Calculated properties

| Compound | Space group | Functional | Remark | Result |
|---|---|---|---|---|
| SrZnInAl2 | Imm2 | DFT-r2SCAN | - | electron-phonon coupling constant λ 0.227; electrons' mean free path at 300 K 20.14 nm |
| orthorhombic Al3AsPSb | C222, no. 21 | DFT-r2SCAN | without LO-TO splitting | highest zone-center phonon 406 cm-1 |